- Na2InPaTe4 [P2/m, No. 10]: r2SCAN+rVV10 ρλ product along the least favorable axis 714 ×10⁻¹⁶ Ω m²
- LaEu2Rh [Cmcm, No. 63]: DFT-r2SCAN atomic volume 33 Å^3/atom
- Bi25O38 [P1, No. 1]: DFT-r2SCAN E_VBM − E_VBM(opposite spin) 0.56 eV, CBM offset between the two spin channels 1.34 eV
- Cu2SBr2 [C2/m, No. 12]: DFT-r2SCAN ⟨q_Bader⟩(Cu) 0.64 e, ⟨q_Bader⟩(S) -0.28 e, ⟨q_Bader⟩(Br) -0.50 e
- PtTeCl2 [P2_1/m, No. 11]: DFT-HSE06 computed VBM–CBM gap 2.1 eV
- MgNiTi(PO4)3 [R3c]: r2SCAN+U P-site Vzz 1.87 ×10²¹ V/m², η of the EFG at P 0.63
- Pb2InNpO8 [Cmmm]: DFT-HSE06 computed lowest direct bandgap 1.28 eV
- LaSmNI2Br [C2/m, No. 12]: r2SCAN+rVV10 shifted to the HSE06 gap (remark: 4f levels left out) computed absorption onset energy minus bandgap 0.33 eV, threshold energy for direct absorption of 10 per micrometer 4.04 eV, absorption coefficient at 589 nm from direct transitions 0.00 per μm, maximum theoretical PV efficiency for a 0.5-micrometer-thick absorber (direct absorption only) 6.8 %